- orthorhombic Li2SnS2Se (Cmc21): r²SCAN directional harmonic mean hole mass ⟨1/m_h*⟩⁻¹ 0.775 m₀
- monoclinic Y8Zn2In (C2/m), (110)-oriented surface, t_film = 4.8 Å: PBEsol surface formation energy 1.15 J m⁻²
- rhombohedral LaLuCu2O6 (R32): HSE06 computed bandgap 0.00 eV
- Ga2TeS, 2D slab: r²SCAN ionization potential (IP) 5.74 eV
- tavorite FeSO4F (C2/c), substitutional titanium impurity at the iron site (Ti_Fe), 1 of 4 replaced: PBEsol+DMFT (remark: not the ground state) largest local d moment surviving at long times in the paramagnet 4.796 Bohr magnetons, maximum equal-time d-shell moment 4.815 Bohr magnetons
- In5NAs4 (I-4), Pb substituting for In (next to 4 As), 1 in 20: PBEsol (remark: doubtful: it includes the strain energy of another functional's geometry) substitution energy E_sub 1.01 eV
- monoclinic BaScAuTe3 (P21/m), (010)-oriented surface, t_film = 13.0 Å: r²SCAN E_vac − E_CBM 3.54 eV
- orthorhombic CaCuO2 (Cmmm), (110)-oriented surface, t_film = 13.5 Å: r²SCAN surface formation energy 1.33 J m⁻²
- monoclinic FeF2 (C2/m), (110)-oriented surface, t_film = 12.0 Å: HISS (remark: not the ground state; doubtful: this k-mesh is coarse for a metal) E_vac − E_CBM 1.96 eV
- EuRhAl4Si2 (P4/mmm), Ru substituting for Rh, 1 in 4: HSE06 DOS within ~0.4 eV of E_F 0.203 states/eV per atom, spin polarisation near the Fermi level 6.67 %, cell spin magnetic moment 27.89 Bohr magnetons, max. atomic spin moment m_s 6.918 Bohr magnetons
- trigonal Nb5WC3 (P3m1), neutral native carbon interstitial (C_i), cell size N_atoms = 36: r²SCAN DOS within ~0.4 eV of E_F 0.344 states/eV per atom
- monoclinic LaLu3Co2Sn5 (Cm): PET-OMat-S (machine-learned potential) cell volume per atom 23.5 Å³/atom